Computed values

[HSE] CsAcTe2 (P63/mmc): V/N = 46.3 Å3/atom
[SevenNet-l3i5 (machine-learned potential)] ErIrSi3 (I4mm), uniaxial strain ∥ [001]: -0.8%: total energy per atom referenced to zero strain = 0.252 meV atom⁻¹, tension-positive uniaxial stress = -0.617 GPa
[r²SCAN] Ge2Si11C (Imm2), at 6 GPa: longest center-to-vertex distance in the Ge coordination polyhedron = 2.322 angstrom, relative volume change = -5.196 %
[TASK] CsLiTeBr4Cl2 (C2), 2 GPa: calculated direct gap E_g,dir = 3.348 eV
[optB88-vdW] β-chromium phosphate, ferromagnetic (001) planes stacked antiferromagnetically: calculated band gap E_g = 1.26 eV
[HSE] BeCaO2 (I-42d): V/N = 10.2 Å3/atom
[rev-vdW-DF2] Ge2Ga2S5 (P-3m1), ε_biax = -3.6% in the (0001) plane: V/N = 18.5 Å3/atom
[r2SCAN+SOC] BaSrHfS4 (Cmmm), ε_biax = +0.5% in the (001) plane (remark: doubtful): hole conductivity effective mass (directional harmonic mean) = 0.890 mₑ
[DFT-LDA] magnesium metagermanate ilmenite (remark: doubtful: it includes the strain energy of another functional's geometry): structural energy difference relative to the P4mm form = -325.0 meV atom⁻¹
[r²SCAN] VCo3 (I4/mmm) (remark: doubtful): enthalpy of formation = -0.05 eV atom⁻¹
[HSE] SrRhO6Br (P312), same cell size and shape as SrRhO6I (remark: doubtful: two programs disagree under PBEsol): calculated direct gap E_g,dir = 2.652 eV
[rev-vdW-DF2] In3Ga5Se5S3 (P3m1), 1 GPa: average electron effective mass = 0.10 mₑ